DFT results

With HISS, we obtain for O vacancy near the amorphous ZrO2/amorphous Al2O3 interface (a-Al2O3 side, 0.9 Å from interface 1, local coordination 2 Al + 1 Zr) (remark: one site in one model; a metastable level in HSE06; includes a wider rearrangement of the stack; not converged with the cell's size; a lower structure may be missing; the same calculation in HSE06 missed its lab check) an Et − Ev (+2/+1), a-ZrO2 of 5.26 eV.